Calculated properties

| formula | case | method | remark | reacting C···H separation at the transition state [angstrom] | reacting H···Ru separation at the transition state [angstrom] | reacting C···Ru separation at the transition state [angstrom] |
|---|---|---|---|---|---|---|
| clean ruthenium (0001) surface | reaction HfCp(NMe2)3 → C11H22HfN3* + H* (by C-H scission; HfCp(NMe2)3 = (cyclopentadienyl)tris(dimethylamido)hafnium) at a full inhibitor layer of benzenethiol (bound by PhSH → C6H5S* + ½ H2; 1.9 per nm²), 1.57 nm² cell | r2SCAN+rVV10 | the inhibitors move aside, over an unknown barrier | 1.52 | 2.57 | 2.18 |